{"formula": "Pt3Ge2", "sg": "Cmcm, orthorhombic", "xc": "DFT (PBEsol)", "enthalpy of formation [eV/atom]": -0.45}